DFT results

At the PBE level, Al8 As1 P7 (R3m, no. 160) shows a lattice constant a of 3.912 Å, a lattice constant c of 76.68 Å, a density of 2.488 g/cm³, a mean distance to the nearest neighbour of 2.388 Å, a shortest distance from As to its first shell of neighbours of 2.431 Å and a longest distance from As to its first shell of neighbours of 2.473 Å.
At the r2SCAN+D3(BJ) level, a sheet of NaGaSSe shows a calculated band gap of 0.00 eV.